[r2SCAN+rVV10] F-terminated Si(100)-(2×1) (one F per dimer atom), surface F atom (bonded to Si, and to Ta of the adsorbate; 0.1 Å above the adsorbate-free surface's top heavy atom) beside intact adsorbed TaCl5, surface coverage 0.85 nm⁻²: fluorine–silicon bond length = 1.67 angstrom, bond length between surface F and adsorbate Ta = 2.29 angstrom